Computed values

RPBE on rescaled r²SCAN geometries predicts that the Ar–vacancy complex in Cu (Fm-3m) (1 bar Ar, equilibrium vacancies, compound phases excluded) (remark: not checked against measurements) has a log₁₀ c$_{eq}$ (dissolved Ar atoms per host atom, T = 100 °C) of -85.2, a log₁₀ c$_{eq}$ (dissolved Ar atoms per host atom, T = 400 °C) of -50.0 and a log₁₀ c$_{eq}$ (dissolved Ar atoms per host atom, T = 800 °C) of -33.7.
RPBE on rescaled r²SCAN geometries predicts that the Ar–vacancy complex in Rh (Fm-3m) (1 bar Ar, equilibrium vacancies, compound phases excluded) (remark: not checked against measurements) has a log₁₀ c$_{eq}$ (dissolved Ar atoms per host atom, T = 100 °C) of -104.6, a log₁₀ c$_{eq}$ (dissolved Ar atoms per host atom, T = 400 °C) of -60.8 and a log₁₀ c$_{eq}$ (dissolved Ar atoms per host atom, T = 800 °C) of -40.5.